{"formula": "PdAsSe", "case": "(110)-cut slab, about 9 Å thick, with S for the outermost Se", "xc": "PBEsol", "theoretical band-gap energy [eV]": 0.00}